First-principles data

## RuZr₂ in I4/mmm
DFT (r2SCAN) results
reflectivity at 450 nm: 59 %
reflectivity at 550 nm: 55 %
reflectivity at 633 nm: 53 %
reflectivity at 650 nm: 52 %

## BaMnZnP in P4/nmm
r2SCAN+rVV10 results
interband imaginary permittivity ε″ at 0.5 eV: 47
interband imaginary permittivity ε″ at 0.75 eV: 32
interband imaginary permittivity ε″ at 1 eV: 21
interband imaginary permittivity ε″ at 1.25 eV: 15
interband imaginary permittivity ε″ at 1.5 eV: 12
interband imaginary permittivity ε″ at 2 eV: 8.1

## nisbite (NiSb₂)
DFT (r2SCAN) results
zz component of the Ni electric-field-gradient tensor in its principal axis system: 0.58 ×10²¹ V/m²
EFG asymmetry parameter η at the Ni site: 0.47
modulus of the nickel nuclear quadrupole coupling e²Qq/h: 2.26 MHz
maximum nickel nuclear quadrupole resonance (NQR) frequency: 1.17 MHz
zz component of the Sb electric-field-gradient tensor in its principal axis system: 11.0 ×10²¹ V/m²
EFG asymmetry parameter η at the Sb site: 0.05

## Ga₄La₃Sc₂ in C2/m
DFT (r2SCAN) results
remark: metallic, and in good metals electrons carry most of the heat
B/G: 1.85
longitudinal speed of sound: 4.16 km s⁻¹
shear-wave speed cs: 2.33 km s⁻¹
mean sound velocity vm: 2.60 km s⁻¹
TD: 261 K
minimum lattice thermal conductivity: 0.56 W/(m K)

## O₆RbSbSe in P312
DFT (r2SCAN) results
per-atom electron population of the occupied Rb(4p) states: 6.0
centre of gravity of the occupied Rb 4p states with respect to the top of the valence band: -7.63 eV
per-atom electron population of the occupied Sb(5s) states: 0.8
centre of gravity of the occupied Sb 5s states with respect to the top of the valence band: -7.74 eV
per-atom electron population of the occupied Sb(5p) states: 1.1
centre of gravity of the occupied Sb 5p states with respect to the top of the valence band: -4.22 eV

## ZnGaAlTe2Se2 in C2
r2SCAN+rVV10 shifted to the HSE06 gap results
calculated energy difference ΔE (absorption onset minus band gap): 0.29 eV
optical absorption edge at 10 μm⁻¹ (direct transitions only): 2.85 eV
direct absorption coefficient at 589 nm: 0.00 per μm
η_max of an ideal 0.5 μm thick solar cell (direct transitions only): 12.2 %

## BaS₃Te in Pna2₁
r2SCAN+rVV10 results
hydrostatic pressure coefficient of the energy gap: -200 meV/GPa
calculated dE_g/d ln V: 5.79 eV
calculated volume deformation potential of the minimum direct band gap: 5.79 eV
bulk modulus: 28.9 GPa

## CaNi₅Sb₃ in Cmcm
DFT (r2SCAN) results
average Bader charge of Ca: 1.44 e
average Bader charge of Ni: -0.18 e
average Bader charge of Sb: -0.18 e

## C10H24AlNO in P-1
r2SCAN+rVV10 results
nearest-neighbour bond length d(H–C): 1.09 angstrom
nearest-neighbour bond length d(N–C): 1.45 angstrom
nearest-neighbour bond length d(N–O): 1.45 angstrom
smallest carbon–carbon separation d_min: 1.53 angstrom
nearest-neighbour bond length d(Al–O): 1.86 angstrom

## Ti2Ni9Si in P4/mmm
DFT (r2SCAN) results
remark: metallic, and in good metals electrons carry most of the heat
B/G: 1.99
longitudinal speed of sound: 6.74 km s⁻¹
shear-wave speed cs: 3.70 km s⁻¹
mean sound velocity vm: 4.12 km s⁻¹
TD: 551 K
minimum lattice thermal conductivity: 1.6 W/(m K)

## Ba8Pd3Pt2 in C2/m
DFT (r2SCAN) results
compression modulus: 19 GPa

## Sc2Bi in I4/mmm
DFT (r2SCAN) results
compression modulus: 65 GPa

## CuGaLaNiSn in P4/nmm
DFT (r2SCAN) results
shear modulus G: 30.5 GPa
Young's modulus E: 82.9 GPa
Poisson's ratio: 0.36
mass density: 7.70 g cm⁻³
bulk modulus: 97.2 GPa
universal anisotropy index A^U: 0.95

## HoPt2Si in Pnma
DFT (r2SCAN) results
intraband plasma frequency: 2.93 eV
square root of the mean-square Fermi velocity: 3.94 ×10⁵ m/s
ρλ: 24.1 ×10⁻¹⁶ Ω m²
minimum unscreened plasma frequency: 2.37 eV
ωp,max: 3.23 eV
electrical resistivity times electron mean free path (ρ·λ) for transport along the best axis: 20.6 ×10⁻¹⁶ Ω m²

## SrZnGe3 in I4mm
DFT (r2SCAN) results
mean Bader atomic volume of strontium: 19.4 Å3
mean Bader atomic volume of zinc: 17.2 Å3
mean Bader atomic volume of germanium: 23.5 Å3

## CrF₆KMg in P3̄1c
r2SCAN+U results
μ_Cr: 2.42 μ_B